Calculated properties

1. Cu2GaAlO4 [P-3m1], (10-10) surface, ending in CuO2 over GaAl, from the bulk band edges: DFT (r2SCAN) CBM depth below vacuum 3.54 eV
2. (111) CsCl-type AuZn surface, Au termination above Zn: DFT (r2SCAN) WF 4.59 eV
3. Mg2(SeO3)F2 [Pnma, #62], magnesium self-interstitial (Mg(i)), growth conditions most conducive to defect formation: r2SCAN with HSE06 band edges (remark: further charges may be stable) ΔHf (EF = E_VBM + Eg/2) 4.46 eV
4. (11-1) C6H8Ag2N4O6S surface [P-1, #2], H (out of AgCHO) termination above HO (out of HO2), half a plane of H, CNO, half a plane of H, O (out of HO2), AgH, CH2N2SO, C, AgCO (out of AgCHO) and H, from the bulk band edges: hybrid DFT (HSE06) CBM depth below vacuum 3.83 eV